Simulation summary

Crystal; Functional; Remark; Activation barrier from the adsorbed reactant [eV]
CH2CC(a) → CHCC(a) + H(a) on the Ru(0001) facet; r²SCAN+rVV10//rev-vdW-DF2; the same calculation in rev-vdW-DF2 missed its lab check; 0.67